DFT results

Calculations on a (010) slab of orthorhombic HfRh6Al5 (Cmmm) (6.3 Å thick) with PBEsol (remark: doubtful) yield a density of states within about 0.2 eV of the Fermi level of 0.719 states/eV per atom.
Calculations on a film with its surfaces parallel to the (001) planes of NbIr (~10 Å thick, outermost Nb replaced by Hf) with HSE06 yield a density of states within about 0.2 eV of the Fermi level of 0.484 states/eV per atom.
With r2SCAN, we obtain for a (110) slab of tetragonal Ta2Ru (P4/mmm) (9.0 Å thick) a density of states within about 0.2 eV of the Fermi level of 0.879 states/eV per atom.
Calculations on a (100) slab of tetragonal HfNb2Si2 (P4/mbm) (13.6 Å thick) with r2SCAN+SOC yield a density of states within about 0.2 eV of the Fermi level of 0.560 states/eV per atom.